| crystal | symmetry | method | remark | formation energy [eV/atom] |
|---|---|---|---|---|
| KAg₂YCl₆ | R-3, No. 148 | MS2 | doubtful: it includes the strain energy of another functional's geometry | -1.55 |
| Li2MgZnH6 | R3 | r2SCAN+D3(BJ) | - | -0.23 |
| Cd₄Al | Immm, No. 71 | BEEF-vdW | - | 0.09 |
| Ta2WCN2 | Pm | PET-OMAD-S (machine-learned potential) | - | -0.72 |